compound; space group; theory; remark; energy of mixing from K2Pt3Te4 and K2Pd3Te4 in the Fmmm structure [meV/atom]
Pt2PdK2Te4; Fmmm; LDA; doubtful: it relaxed to a cell whose proportions differ from the given one's by over 8%; 7.694